Relaxed structures from a DFT study of these cases:
- Mg on Ga's site with added H near the interface of Al2O3 on GaN(0001)
- Mg on Ga's site near the interface of Al2O3 on GaN(0001)

They can include metastable forms and reference structures, such as a clean host or a free molecule. Learned potentials proposed many of the starting structures, and made any amorphous part.

A periodic cell (Al52Ga74H5MgN75O79), relaxed in r2SCAN:
286
Lattice="11.4785 0 0 -0.4415 11.47 0 -0.3313 -0.3754 23.6772" pbc="T T T"
N 7.866 5.498 0.024
N 0.799 10.088 0.036
N 8.744 2.459 0.1
N 2.531 4.011 0.065
N 10.956 4.786 0.109
N 4.76 6.259 0.147
N 6.974 8.55 0.132
N 6.552 0.176 0.204
N 0.335 1.694 0.165
N 1.685 7.059 0.227
N 3.913 9.366 0.185
N 10.048 7.832 0.278
N 9.155 10.889 0.268
Ga 5.178 1.489 0.641
Ga 2.153 2.204 0.673
Ga 7.362 3.742 0.665
Ga 4.317 4.468 0.739
Ga 2.551 10.627 0.734
Ga 8.309 0.736 0.842
Ga 10.477 3.014 0.761
Ga 1.224 5.242 0.789
Ga 9.58 6.003 0.794
Ga 6.563 6.75 0.762
Ga 3.485 7.557 0.783
Ga 0.343 8.347 0.823
Ga 5.692 9.832 0.794
Ga 10.962 11.346 0.771
Ga 8.693 9.083 0.875
N 5.217 1.454 2.629
N 2.104 2.218 2.642
N 10.507 2.974 2.712
N 7.406 3.732 2.663
N 4.314 4.485 2.702
N 1.229 5.26 2.723
N 9.616 6.009 2.735
N 6.541 6.788 2.721
N 3.448 7.538 2.713
N 5.683 9.861 2.728
N 2.56 10.626 2.732
N 10.943 11.392 2.708
N 8.295 0.697 2.769
N 0.355 8.317 2.754
N 8.732 9.098 2.79
Ga 3.459 1.001 3.252
Ga 5.657 3.225 3.326
Ga 3.928 9.306 3.275
Ga 0.747 10.106 3.346
Ga 6.521 0.188 3.355
Ga 0.353 1.702 3.354
Ga 8.735 2.489 3.367
Ga 2.549 3.988 3.355
Ga 10.946 4.754 3.384
Ga 7.851 5.5 3.359
Ga 4.776 6.264 3.351
Ga 1.685 7.032 3.399
Ga 10.049 7.793 3.405
Ga 6.978 8.566 3.401
Ga 9.181 10.885 3.396
N 3.466 0.994 5.24
N 6.525 0.181 5.308
N 0.35 1.705 5.314
N 8.746 2.466 5.324
N 5.654 3.223 5.287
N 2.551 3.964 5.313
N 10.947 4.75 5.337
N 7.848 5.5 5.308
N 4.784 6.282 5.303
N 1.728 6.985 5.306
N 9.993 7.786 5.313
N 6.959 8.592 5.342
N 3.916 9.319 5.257
N 0.806 10.186 5.286
N 9.2 10.88 5.345
Ga 2.601 10.642 5.368
Ga 5.213 1.457 5.948
Ga 4.32 4.497 5.918
Ga 6.545 6.791 5.944
Ga 3.428 7.534 5.936
Ga -0.069 -0.076 5.994
Ga 8.303 0.677 5.959
Ga 2.102 2.202 5.969
Ga 10.512 2.973 5.979
Ga 7.414 3.736 5.951
Ga 1.239 5.266 5.976
Ga 9.611 6.035 5.958
Mg 0.354 8.32 5.991
Ga 8.755 9.074 5.969
Ga 5.651 9.87 5.954
H 2.128 10.664 7.217
N 8.283 0.667 7.914
N 5.163 1.447 7.896
N 2.093 2.194 7.934
N 10.518 2.945 7.944
N 7.411 3.733 7.902
N 4.31 4.508 7.867
N 9.601 6.012 7.918
N 6.538 6.811 7.893
N 3.419 7.571 7.893
N 8.755 9.089 7.929
N 5.612 9.881 7.901
N -0.075 -0.104 7.964
N 1.215 5.259 7.96
N 0.336 8.315 8.04
N 2.477 10.633 8.169
Ga 8.735 2.449 8.543
Ga 5.634 3.237 8.506
Ga 2.563 3.985 8.541
Ga 4.765 6.298 8.485
Ga 6.974 8.613 8.514
Ga 6.503 0.2 8.559
Ga 3.425 0.986 8.641
Ga 0.343 1.663 8.641
Ga 10.902 4.748 8.577
Ga 7.841 5.525 8.557
Ga 1.657 7.063 8.59
Ga 10.063 7.777 8.597
Ga 3.871 9.327 8.557
Ga 9.18 10.876 8.58
Ga 0.679 10.035 8.757
N 5.625 3.252 10.433
N 4.774 6.322 10.41
N 6.978 8.667 10.448
N 6.477 0.248 10.505
N 8.733 2.45 10.482
N 2.594 3.971 10.507
N 7.804 5.529 10.522
N 3.842 9.374 10.494
N 9.209 10.886 10.535
N 3.396 0.933 10.578
N 0.341 1.634 10.642
N 10.869 4.742 10.558
N 1.694 7.024 10.588
N 10.048 7.744 10.564
N 0.773 10.018 10.683
Ga 1.218 5.213 11.011
Ga 10.468 2.931 11.145
Ga 7.386 3.718 11.053
Ga 4.371 4.558 11.068
Ga 6.505 6.868 11.071
Ga 3.481 7.581 11.101
Ga 8.764 9.107 11.101
Ga 5.626 9.92 11.066
Ga 8.271 0.668 11.18
Ga 5.15 1.524 11.189
Ga 2.114 2.22 11.228
Ga 2.529 10.612 11.238
Ga 9.523 6.013 11.281
Ga 0.32 8.216 11.283
Ga -0.538 11.284 11.351
H 8.294 0.619 12.715
O 1.094 5.03 12.845
O 6.584 7.387 12.836
O 7.314 3.376 12.879
O 4.767 4.78 12.913
O 3.882 7.505 12.899
O 9.068 8.976 12.936
O 5.338 9.994 12.883
O 4.801 1.94 12.959
O 1.829 2.461 13.065
O 10.388 3.003 13.086
O 9.027 6.132 13.144
O -0.276 10.74 13.144
O 2.556 10.844 13.119
O 0.215 7.86 13.192
Al 5.602 3.319 13.748
Al 8.141 7.677 13.667
Al 0.497 3.597 13.801
Al 5.296 8.376 13.811
Al 8.722 2.904 13.89
Al 4.022 6.061 13.925
Al 0.832 6.38 13.947
Al 4.174 10.887 13.943
Al 10.562 9.211 14.09
Al 1.129 11.158 14.331
Al 2.83 2.421 14.551
O 8.646 1.332 14.757
O -0.299 5.236 14.832
O 2.422 6.2 14.768
Al 9.332 5.737 14.92
O 6.961 8.619 14.861
O 5.523 0.469 15.02
O 4.111 3.619 15
O 4.251 9.415 14.977
O 5.081 6.849 15.067
O 9.642 7.627 15.112
O 0.412 0.801 15.195
O 3.026 0.768 15.244
O 6.641 2.981 15.232
O 8.972 4.016 15.192
O 0.714 9.642 15.249
O 9.436 10.246 15.242
Al 10.139 0.504 15.377
O 1.345 3.166 15.376
Al 7.013 1.177 15.595
O 7.526 5.941 15.66
Al 7.949 9.642 15.955
Al 6.497 7.315 16.131
Al 7.457 4.222 16.296
Al 4.487 0.848 16.505
Al 2.415 6.495 16.515
Al 0.614 1.98 16.647
Al -0.164 5.061 16.634
O 7.239 11.096 16.565
Al 4.344 3.973 16.731
Al 4.066 9.161 16.666
O 10.313 1.438 16.856
O 0.742 6.49 16.911
O 2.581 8.22 16.855
Al 0.977 9.114 16.901
O 9.726 5.828 16.968
Al 9.617 7.614 17.025
O 7.964 8.272 17.094
O 6.136 1.448 17.212
O 3.806 2.38 17.283
O 5.92 4.532 17.375
O 3.229 5.223 17.421
O 5.322 8.057 17.351
O 10.77 8.902 17.442
O -0.027 3.553 17.517
O 3.969 10.757 17.461
O 8.497 3.823 17.779
Al 9.55 2.463 18.035
Al 7.135 0.377 18.083
O 1.5 1.403 18.131
O 1.558 9.866 18.482
Al 9.058 5.365 18.698
O 8.481 1.194 18.768
Al 3.294 2.327 18.972
O 9.697 7.23 19.01
Al 5.068 7.68 19.064
Al 10.266 9.303 19.123
Al 1.526 -0.015 19.214
Al 5.891 4.642 19.206
O 2.129 3.684 19.349
O 8.676 10.126 19.348
O 5.899 10.796 19.251
O -0.634 11.021 19.314
Al 0.304 3.468 19.388
Al 2.924 5.325 19.371
O 4.645 6.015 19.428
O 3.745 8.816 19.426
Al 4.085 10.657 19.358
O 10.555 2.198 19.51
O 10.703 4.962 19.455
O 1.674 6.648 19.46
O 3.391 0.609 19.601
Al 9.855 0.502 19.675
O 4.804 3.273 19.668
O 7.535 5.215 19.703
Al 1.942 8.45 19.652
Al -0.193 6.669 19.814
O 6.5 8.092 19.929
Al 7.108 9.687 19.855
O 0.117 8.506 20.08
O 1.578 -0.276 21.141
O 6.731 2.08 21.334
O 0.535 3.62 21.307
O 3.043 5.139 21.296
O 3.977 10.626 21.323
O 9.319 0.629 21.408
O 3.402 2.287 21.547
Al 5.241 2.939 21.547
O 5.81 4.771 21.514
O 2.041 8.655 21.472
O 8.961 3.856 21.57
Al 7.606 5.132 21.644
O 10.791 6.321 21.555
O 7.237 9.759 21.625
Al 3.164 0.46 21.671
O 8.027 6.92 21.714
O 4.831 7.646 21.736
O 10.026 9.265 21.731
Al 0.476 9.593 21.762
Al 8.347 2.133 21.889
Al 2.235 3.647 21.856
Al 10.607 4.52 21.906
Al 6.636 8.066 21.876
Al 4.483 5.896 21.964
Al 3.668 9.007 22.004
Al 9.632 7.526 22.133
Al 8.759 10.477 22.13
H -0.025 1.305 22.821
H 6.267 -0.225 22.861
H 1.339 6.707 22.884
N 3.097 0.513 23.65
N 5.267 2.871 23.631

A periodic cell (Al52Ga74H5MgN75O79, charge +2), relaxed in r2SCAN:
286
Lattice="11.4785 0 0 -0.4415 11.47 0 -0.3313 -0.3754 23.6772" pbc="T T T"
N 7.849 5.494 0.032
N 8.73 2.461 0.107
N 2.525 4 0.055
N 10.942 4.782 0.09
N 6.953 8.552 0.145
N 0.789 10.076 0.06
N 6.532 0.173 0.225
N 0.331 1.694 0.169
N 4.749 6.258 0.159
N 3.906 9.364 0.167
N 1.67 7.069 0.28
N 10.042 7.836 0.323
N 9.141 10.899 0.269
Ga 5.151 1.484 0.656
Ga 2.153 2.194 0.677
Ga 10.467 3.013 0.746
Ga 7.342 3.737 0.66
Ga 4.301 4.467 0.733
Ga 2.551 10.628 0.713
Ga 8.29 0.737 0.838
Ga 1.213 5.228 0.758
Ga 9.567 5.99 0.772
Ga 6.551 6.75 0.76
Ga 3.488 7.576 0.786
Ga 5.661 9.83 0.809
Ga 10.952 11.349 0.763
Ga 0.332 8.361 0.885
Ga 8.665 9.1 0.861
N 5.186 1.442 2.656
N 2.11 2.189 2.66
N 10.495 2.974 2.707
N 7.389 3.721 2.668
N 4.303 4.486 2.705
N 1.224 5.224 2.704
N 9.597 5.982 2.721
N 6.538 6.785 2.727
N 3.469 7.561 2.724
N 2.564 10.631 2.677
N 10.932 11.4 2.706
N 8.282 0.693 2.772
N 8.691 9.111 2.782
N 5.64 9.858 2.753
N 0.351 8.325 2.875
Ga 3.443 0.938 3.336
Ga 5.64 3.208 3.325
Ga 1.748 6.962 3.338
Ga 9.952 7.768 3.339
Ga 6.507 0.184 3.361
Ga 0.346 1.709 3.352
Ga 8.725 2.482 3.362
Ga 2.551 3.953 3.351
Ga 10.94 4.743 3.376
Ga 7.834 5.479 3.357
Ga 4.779 6.262 3.351
Ga 6.94 8.571 3.402
Ga 3.868 9.353 3.363
Ga 0.818 10.211 3.353
Ga 9.175 10.888 3.391
Mg 0.341 8.314 5.211
N 6.518 0.179 5.314
N 3.439 0.941 5.297
N 0.335 1.71 5.313
N 8.738 2.465 5.322
N 5.642 3.218 5.287
N 2.544 3.956 5.312
N 10.94 4.753 5.333
N 7.837 5.492 5.309
N 4.78 6.279 5.306
N 1.762 6.938 5.276
N 9.926 7.768 5.278
N 6.943 8.593 5.345
N 3.855 9.352 5.317
N 0.807 10.23 5.286
N 9.184 10.878 5.342
Ga 5.186 1.45 5.948
Ga 4.31 4.497 5.922
Ga 6.537 6.794 5.95
Ga 3.432 7.553 5.947
Ga 11.391 -0.075 5.992
Ga 8.287 0.678 5.963
Ga 2.099 2.188 5.973
Ga 10.5 2.974 5.982
Ga 7.397 3.729 5.954
Ga 1.231 5.252 5.984
Ga 9.595 6.028 5.965
Ga 8.734 9.087 5.973
Ga 5.617 9.873 5.961
Ga 2.53 10.638 5.972
H 0.336 8.362 7.171
N 8.298 0.661 7.915
N 5.178 1.444 7.892
N 2.096 2.189 7.935
N 10.519 2.952 7.941
N 7.417 3.729 7.901
N 4.315 4.505 7.866
N 9.608 6.016 7.919
N 6.549 6.809 7.894
N 3.429 7.565 7.899
N 8.764 9.086 7.927
N 5.625 9.878 7.906
N 2.529 10.624 7.926
N -0.072 -0.097 7.954
N 1.22 5.252 7.958
N 0.346 8.311 8.175
Ga 5.639 3.226 8.51
Ga 4.78 6.291 8.495
Ga 6.975 8.612 8.526
Ga 6.517 0.196 8.562
Ga 3.431 0.925 8.593
Ga 0.348 1.669 8.644
Ga 8.742 2.442 8.552
Ga 2.577 3.964 8.55
Ga 10.909 4.744 8.594
Ga 7.845 5.514 8.57
Ga 1.722 7.009 8.627
Ga 10.008 7.765 8.648
Ga 3.862 9.355 8.55
Ga 9.199 10.871 8.596
Ga 0.804 10.139 8.686
N 5.635 3.25 10.428
N 4.787 6.317 10.413
N 6.492 0.247 10.5
N 3.402 0.918 10.541
N 8.745 2.444 10.483
N 2.605 3.97 10.505
N 7.818 5.528 10.526
N 6.989 8.666 10.452
N 3.851 9.372 10.483
N 9.226 10.88 10.538
N 0.347 1.633 10.631
N 10.877 4.742 10.561
N 1.708 7.02 10.588
N 10.058 7.745 10.578
N 0.805 10.026 10.623
Ga 1.226 5.206 11.03
Ga 7.393 3.715 11.062
Ga 4.379 4.554 11.081
Ga 6.514 6.868 11.092
Ga 3.498 7.588 11.111
Ga 8.764 9.115 11.133
Ga 5.63 9.925 11.076
Ga 8.279 0.669 11.194
Ga 5.147 1.52 11.178
Ga 2.125 2.209 11.217
Ga 10.475 2.928 11.165
Ga 2.544 10.612 11.244
Ga 9.532 6.011 11.315
Ga 0.337 8.233 11.29
Ga -0.514 11.28 11.347
H 8.317 0.585 12.724
O 1.101 5.029 12.848
O 6.601 7.395 12.845
O 4.787 1.938 12.942
O 7.321 3.355 12.873
O 4.794 4.781 12.91
O 3.908 7.515 12.896
O 9.08 8.97 12.947
O 5.337 10.012 12.881
O 1.836 2.451 13.041
O 10.396 3.006 13.089
O -0.249 10.722 13.127
O 2.559 10.826 13.107
O 9.04 6.127 13.153
O 0.228 7.849 13.172
Al 8.154 7.674 13.697
Al 5.608 3.304 13.754
Al 0.512 3.594 13.808
Al 5.312 8.4 13.825
Al 8.726 2.908 13.906
Al 4.056 6.069 13.92
Al 0.852 6.382 13.958
Al 4.167 10.913 13.956
Al 10.574 9.206 14.111
Al 1.141 11.126 14.35
Al 2.852 2.391 14.52
O 2.455 6.191 14.747
O 8.663 1.328 14.751
O -0.272 5.232 14.843
Al 9.356 5.736 14.938
O 6.97 8.632 14.865
O 5.548 0.488 15.014
O 4.127 3.593 14.987
O 4.27 9.437 14.98
O 5.094 6.863 15.075
O 9.642 7.631 15.113
O 3.066 0.731 15.209
O 0.441 0.771 15.23
O 6.666 2.984 15.222
O 8.976 4.026 15.195
O 0.707 9.589 15.239
O 9.447 10.262 15.243
Al 10.16 0.52 15.394
O 1.379 3.139 15.351
Al 7.036 1.182 15.599
O 7.544 5.96 15.672
Al 7.961 9.656 15.956
Al 6.507 7.331 16.146
Al 7.454 4.236 16.29
Al 4.51 0.854 16.504
Al 2.465 6.524 16.485
Al -0.11 5.139 16.647
O 7.251 11.107 16.571
Al 0.639 2.021 16.655
Al 4.326 3.969 16.719
Al 4.095 9.186 16.671
O 10.326 1.538 16.826
O 0.756 6.64 16.801
O 2.638 8.229 16.852
Al 0.965 8.994 16.884
O 9.759 5.837 16.977
Al 9.602 7.619 17.04
O 7.961 8.289 17.1
O 6.15 1.464 17.212
O 3.801 2.373 17.272
O 5.904 4.537 17.355
O 3.195 5.214 17.409
O 5.338 8.072 17.364
O 10.744 8.909 17.443
O 0.098 3.642 17.523
O 3.989 10.774 17.474
O 8.489 3.844 17.781
Al 9.499 2.46 18.043
Al 7.123 0.372 18.087
O 1.514 1.423 18.147
O 1.54 9.829 18.464
Al 9.054 5.372 18.711
O 8.478 1.179 18.769
Al 3.273 2.313 18.957
O 9.682 7.215 19.019
Al 5.066 7.68 19.071
Al 10.276 9.331 19.115
Al 1.535 -0.033 19.191
Al 5.878 4.639 19.181
O 5.904 10.791 19.261
O -0.631 11.045 19.294
Al 0.311 3.475 19.379
O 2.143 3.682 19.393
Al 2.91 5.333 19.37
O 4.632 6.012 19.417
O 1.639 6.645 19.434
O 8.689 10.131 19.391
Al 4.092 10.655 19.369
O 10.543 2.22 19.481
O 10.682 4.957 19.508
O 3.742 8.814 19.452
O 3.384 0.596 19.605
Al 9.863 0.516 19.684
O 4.807 3.263 19.658
O 7.514 5.218 19.705
Al 1.93 8.448 19.651
Al -0.218 6.68 19.843
O 6.5 8.087 19.941
Al 7.112 9.682 19.863
O 0.096 8.516 20.095
O 1.574 -0.297 21.142
O 0.523 3.599 21.312
O 3.024 5.158 21.304
O 3.978 10.626 21.33
O 9.326 0.643 21.416
O 6.714 2.062 21.35
O 3.407 2.283 21.549
Al 5.228 2.932 21.521
O 5.793 4.761 21.531
O 2.028 8.631 21.479
O 8.937 3.855 21.573
Al 7.587 5.132 21.629
O 10.791 6.333 21.587
O 7.229 9.758 21.638
Al 3.159 0.455 21.656
O 8.025 6.918 21.742
O 4.83 7.635 21.742
Al 2.23 3.64 21.823
O 10.024 9.265 21.771
Al 0.468 9.579 21.767
Al 8.333 2.133 21.888
Al 10.592 4.518 21.864
Al 6.628 8.065 21.875
Al 4.472 5.892 21.966
Al 3.663 8.997 21.98
Al 8.754 10.483 22.121
Al 9.629 7.532 22.163
H -0.019 1.311 22.824
H 6.235 -0.229 22.88
H 1.307 6.751 22.937
N 3.088 0.512 23.64
N 5.254 2.862 23.649

A periodic cell (Al52Ga74H5MgN75O79), relaxed in r2SCAN:
286
Lattice="11.4785 0 0 -0.4415 11.47 0 -0.3313 -0.3754 23.6772" pbc="T T T"
N 7.875 5.5 0.045
N 0.803 10.089 0.038
N 8.747 2.458 0.108
N 2.535 4.007 0.074
N 10.957 4.791 0.125
N 6.548 0.176 0.226
N 0.343 1.694 0.18
N 4.761 6.264 0.162
N 6.977 8.557 0.157
N 3.918 9.369 0.177
N 1.693 7.066 0.256
N 10.059 7.836 0.309
N 9.158 10.886 0.287
Ga 5.168 1.488 0.667
Ga 2.166 2.196 0.697
Ga 7.362 3.739 0.671
Ga 4.32 4.47 0.748
Ga 2.561 10.633 0.732
Ga 10.481 3.011 0.767
Ga 1.232 5.241 0.794
Ga 9.586 6.007 0.815
Ga 6.565 6.751 0.77
Ga 3.498 7.577 0.806
Ga 0.36 8.364 0.849
Ga 5.678 9.833 0.822
Ga 10.971 11.345 0.787
Ga 8.306 0.735 0.85
Ga 8.694 9.085 0.899
N 5.198 1.448 2.655
N 2.118 2.201 2.666
N 10.505 2.979 2.717
N 7.404 3.731 2.67
N 4.314 4.491 2.709
N 1.234 5.253 2.728
N 6.543 6.788 2.728
N 3.464 7.567 2.735
N 2.564 10.633 2.686
N 10.952 11.389 2.722
N 8.293 0.695 2.777
N 9.625 6.03 2.778
N 0.385 8.34 2.798
N 8.742 9.084 2.835
N 5.659 9.86 2.757
Ga 3.445 0.944 3.336
Ga 5.647 3.217 3.33
Ga 6.513 0.189 3.367
Ga 0.358 1.705 3.359
Ga 8.732 2.488 3.37
Ga 2.555 3.972 3.361
Ga 10.956 4.749 3.388
Ga 7.842 5.497 3.356
Ga 4.775 6.271 3.354
Ga 1.716 7.019 3.388
Ga 10.099 7.814 3.38
Ga 6.954 8.568 3.402
Ga 3.875 9.36 3.364
Ga 0.818 10.16 3.392
Ga 9.189 10.894 3.398
N 6.519 0.181 5.318
N 3.451 0.962 5.293
N 0.34 1.715 5.314
N 8.739 2.473 5.328
N 5.642 3.219 5.289
N 2.546 3.959 5.317
N 10.944 4.748 5.342
N 7.817 5.485 5.306
N 4.793 6.269 5.305
N 1.773 6.945 5.291
N 6.918 8.588 5.343
N 3.851 9.354 5.317
N 0.823 10.253 5.291
N 9.18 10.889 5.347
N 9.909 7.766 5.385
Ga 4.312 4.49 5.924
Ga 3.47 7.535 5.941
Ga -0.08 -0.069 5.991
Ga 8.284 0.691 5.967
Ga 5.193 1.454 5.953
Ga 2.105 2.193 5.972
Ga 10.51 2.961 5.986
Ga 7.387 3.716 5.959
Ga 1.243 5.252 5.986
Ga 9.55 5.914 5.98
Ga 6.532 6.785 5.96
Mg 0.653 8.416 5.955
Ga 8.636 9.151 5.989
Ga 5.602 9.877 5.963
Ga 2.558 10.674 5.964
H 10.429 7.889 6.256
N 8.285 0.668 7.919
N 5.17 1.448 7.9
N 2.092 2.193 7.936
N 10.512 2.949 7.946
N 7.407 3.734 7.908
N 4.309 4.506 7.871
N 9.595 6.012 7.921
N 6.536 6.809 7.902
N 3.419 7.568 7.897
N 8.749 9.09 7.928
N 5.622 9.88 7.909
N 2.524 10.626 7.92
N -0.084 -0.095 7.95
N 1.212 5.251 7.962
N 0.322 8.303 7.965
Ga 8.732 2.449 8.55
Ga 5.626 3.23 8.513
Ga 2.566 3.972 8.543
Ga 4.758 6.296 8.493
Ga 6.963 8.613 8.528
Ga 3.85 9.359 8.539
Ga 6.504 0.201 8.561
Ga 3.415 0.925 8.588
Ga 0.345 1.665 8.632
Ga 10.904 4.744 8.585
Ga 7.831 5.522 8.573
Ga 1.656 7.057 8.575
Ga 10.063 7.786 8.614
Ga 0.773 10.068 8.613
Ga 9.19 10.88 8.584
N 5.625 3.251 10.439
N 4.775 6.318 10.416
N 6.48 0.248 10.509
N 3.394 0.923 10.543
N 8.734 2.449 10.487
N 2.596 3.971 10.507
N 7.806 5.529 10.531
N 6.979 8.664 10.457
N 3.845 9.373 10.482
N 9.21 10.884 10.531
N 0.34 1.634 10.63
N 10.87 4.742 10.56
N 1.693 7.024 10.568
N 10.053 7.748 10.559
N 0.795 10.021 10.585
Ga 1.221 5.213 11.007
Ga 10.471 2.926 11.147
Ga 7.386 3.714 11.058
Ga 4.37 4.555 11.074
Ga 6.503 6.866 11.079
Ga 3.482 7.584 11.09
Ga 8.762 9.11 11.104
Ga 5.622 9.922 11.064
Ga 8.273 0.666 11.185
Ga 5.138 1.519 11.176
Ga 2.118 2.21 11.206
Ga 2.53 10.61 11.21
Ga 9.528 6.014 11.286
Ga 0.334 8.236 11.252
Ga -0.515 11.27 11.303
H 8.304 0.611 12.718
O 1.101 5.028 12.839
O 6.581 7.384 12.842
O 7.315 3.369 12.882
O 4.77 4.779 12.917
O 3.88 7.508 12.893
O 9.068 8.967 12.933
O 5.332 9.998 12.881
O 4.785 1.938 12.954
O 1.834 2.454 13.047
O 10.393 3.003 13.086
O 9.029 6.13 13.143
O -0.254 10.712 13.101
O 2.555 10.839 13.096
O 0.221 7.856 13.166
Al 5.603 3.312 13.749
Al 8.139 7.673 13.67
Al 0.509 3.59 13.793
Al 5.292 8.385 13.81
Al 8.728 2.903 13.891
Al 4.026 6.067 13.921
Al 0.837 6.381 13.938
Al 4.165 10.899 13.942
Al 10.569 9.203 14.073
Al 1.131 11.143 14.306
Al 2.847 2.404 14.525
O 8.654 1.331 14.756
O -0.29 5.236 14.83
O 2.425 6.2 14.764
Al 9.34 5.737 14.919
O 6.964 8.622 14.861
O 5.537 0.47 15.017
O 4.119 3.604 14.999
O 4.248 9.422 14.976
O 5.08 6.857 15.068
O 9.65 7.624 15.108
O 0.418 0.789 15.175
O 3.046 0.751 15.224
O 6.649 2.98 15.233
O 8.977 4.017 15.191
O 0.716 9.631 15.236
O 9.444 10.245 15.226
Al 10.146 0.501 15.372
O 1.36 3.151 15.364
Al 7.025 1.176 15.596
O 7.53 5.943 15.656
Al 7.96 9.641 15.949
Al 6.5 7.318 16.13
Al 7.463 4.222 16.294
Al 4.5 0.845 16.503
Al 2.421 6.495 16.512
Al 0.627 1.974 16.636
Al -0.158 5.063 16.633
O 7.255 11.096 16.564
Al 4.347 3.968 16.728
Al 4.071 9.161 16.666
O 10.327 1.437 16.847
O 0.748 6.492 16.91
O 2.587 8.219 16.852
Al 0.981 9.11 16.893
O 9.732 5.827 16.966
Al 9.624 7.613 17.024
O 7.973 8.273 17.089
O 6.148 1.444 17.213
O 3.816 2.374 17.285
O 5.924 4.53 17.372
O 3.233 5.22 17.419
O 5.33 8.059 17.354
O 10.774 8.904 17.439
O -0.017 3.553 17.513
O 3.978 10.757 17.463
O 8.505 3.821 17.78
Al 9.566 2.462 18.031
Al 7.149 0.373 18.084
O 1.508 1.395 18.118
O 1.561 9.861 18.478
Al 9.064 5.364 18.7
O 8.496 1.193 18.765
Al 3.307 2.327 18.976
O 9.702 7.228 19.008
Al 5.077 7.681 19.069
Al 10.271 9.304 19.121
Al 1.532 -0.016 19.209
Al 5.898 4.643 19.2
O 5.909 10.798 19.255
O -0.629 11.022 19.314
Al 0.312 3.472 19.39
O 2.136 3.682 19.35
Al 2.93 5.326 19.375
O 4.652 6.015 19.427
O 3.751 8.816 19.43
O 8.683 10.125 19.358
Al 4.093 10.658 19.361
O 10.567 2.199 19.511
O 10.709 4.963 19.458
O 1.677 6.647 19.465
O 3.397 0.609 19.601
Al 9.864 0.503 19.683
O 4.815 3.276 19.672
O 7.54 5.216 19.709
Al 1.946 8.451 19.652
Al -0.192 6.671 19.822
O 6.507 8.094 19.939
Al 7.114 9.689 19.868
O 0.117 8.508 20.085
O 1.583 -0.277 21.14
O 6.737 2.084 21.341
O 0.54 3.626 21.315
O 3.05 5.139 21.302
O 3.984 10.628 21.322
O 9.326 0.628 21.417
O 3.409 2.291 21.546
O 5.816 4.773 21.533
O 2.045 8.654 21.473
Al 5.246 2.942 21.555
O 8.966 3.858 21.581
O 10.791 6.323 21.566
O 7.241 9.761 21.638
Al 3.17 0.462 21.673
Al 7.611 5.134 21.651
O 8.032 6.923 21.735
O 4.841 7.644 21.744
O 10.029 9.263 21.748
Al 0.481 9.593 21.767
Al 8.352 2.133 21.897
Al 2.24 3.646 21.865
Al 10.611 4.522 21.918
Al 6.641 8.071 21.893
Al 4.486 5.897 21.977
Al 3.674 9.007 22.002
Al 8.765 10.477 22.146
Al 9.639 7.528 22.157
H -0.009 1.304 22.835
H 6.254 -0.228 22.882
H 1.349 6.725 22.913
N 3.101 0.517 23.643
N 5.268 2.869 23.645
